Q: What does DFT (r2SCAN) give for Ca6MgO7 (R-3)?
A: The net spin moment is 0.0 Bohr magnetons per atom.

Task: estimate the DFT (PBEsol) result for Ti8O15 (C2/m).
Answer: net spin moment 0.0 Bohr magnetons per atom

Q: What does DFT (r2SCAN) give for RbCu2VS4 (Ama2)?
A: The net spin moment is 0.0 Bohr magnetons per atom.

Q: What does DFT (r2SCAN) give for Na4Al3Ge3HO12 (P-43n)?
A: The net spin moment is 0.0 Bohr magnetons per atom.

Task: estimate the r2SCAN+U result for Fe2Cr3O12 (P-1).
Answer: net spin moment 0.0 Bohr magnetons per atom

Q: What does DFT (r2SCAN) give for Sr4NiOsO8 (Cmmm) (remark: the magnetic order is undecided)?
A: The net spin moment is 0.3 Bohr magnetons per atom.

Task: estimate the r2SCAN+D4 result for Pr7O8Te2 (P-4m2) (remark: 4f moments left out).
Answer: net spin moment 0.0 Bohr magnetons per atom

Task: estimate the hybrid DFT (HSE06) result for Ga4O5 (C2/c).
Answer: net spin moment 0.0 Bohr magnetons per atom

Q: What does DFT (r2SCAN) give for LaPt (Cmcm)?
A: The net spin moment is 0.0 Bohr magnetons per atom.

Task: estimate the r2SCAN+rVV10 result for KLaHf2S6 (Pmc2_1).
Answer: net spin moment 0.0 Bohr magnetons per atom

Task: estimate the r2SCAN+rVV10 result for AlNbCl8 (C2/m).
Answer: net spin moment 0.0 Bohr magnetons per atom

Task: estimate the hybrid DFT (HSE06) result for AgAlSiS4 (I-4).
Answer: net spin moment 0.0 Bohr magnetons per atom

Q: What does DFT (r2SCAN) give for NiW4S8 (P6_3mc)?
A: The net spin moment is 0.0 Bohr magnetons per atom.

Task: estimate the DFT (PBEsol) result for Lu2YSiC (Cmcm) (remark: the magnetic order is undecided).
Answer: net spin moment 0.1 Bohr magnetons per atom

Task: estimate the DFT (r2SCAN) result for AuGa (Pnma).
Answer: net spin moment 0.0 Bohr magnetons per atom

Task: estimate the r2SCAN+rVV10 result for CdGa2SiAs4 (I-4).
Answer: net spin moment 0.0 Bohr magnetons per atom

Task: estimate the DFT (r2SCAN) result for MoRe7Al4 (P2/m).
Answer: net spin moment 0.0 Bohr magnetons per atom

Q: What does r2SCAN+rVV10 give for Ba8Pt3P (R-3m)?
A: The net spin moment is 0.0 Bohr magnetons per atom.

Task: estimate the r2SCANh result for AgIn(SO4)2 (C2/m).
Answer: net spin moment 0.0 Bohr magnetons per atom

Task: estimate the DFT (r2SCAN) result for Rb3Ta2As4O12I (P2_1/c).
Answer: net spin moment 0.0 Bohr magnetons per atom

Q: What does DFT (r2SCAN) give for BaTa2O6 (P-31m)?
A: The net spin moment is 0.0 Bohr magnetons per atom.

Q: What does r2SCAN+rVV10 give for alpha-NiMoO4 (C2/m)?
A: The net spin moment is 0.0 Bohr magnetons per atom.

Q: What does DFT (r2SCAN) give for Co5Ni2Pt5 (P4/mmm)?
A: The net spin moment is 1.1 Bohr magnetons per atom.

Task: estimate the DFT (r2SCAN) result for Li2Mo2Se3 (P-1).
Answer: net spin moment 0.0 Bohr magnetons per atom

Task: estimate the DFT (r2SCAN) result for Ni9OsPt2 (C2/m).
Answer: net spin moment 0.6 Bohr magnetons per atom

Task: estimate the DFT (r2SCAN) result for Sr3Cu2Ge3 (Cmcm).
Answer: net spin moment 0.0 Bohr magnetons per atom

Q: What does r2SCAN+rVV10 give for GdHg3Cd12PS15 (R3m) (remark: the magnetic order is undecided)?
A: The net spin moment is 0.2 Bohr magnetons per atom.

Q: What does HSE06+D3 give for ordered MgSn0.5Ge0.5As2 (I-42m)?
A: The net spin moment is 0.0 Bohr magnetons per atom.

Q: What does DFT (r2SCAN) give for K2PbOTe (P-1)?
A: The net spin moment is 0.0 Bohr magnetons per atom.

Task: estimate the DFT (r2SCAN) result for LaAl2 (I4_1/amd).
Answer: net spin moment 0.0 Bohr magnetons per atom

Q: What does DFT (r2SCAN) give for KBa2Sr2Ca2H5S4 (Ccce)?
A: The net spin moment is 0.0 Bohr magnetons per atom.

Q: What does r2SCAN+rVV10 give for Mn2AlN3 (Cm)?
A: The net spin moment is 0.0 Bohr magnetons per atom.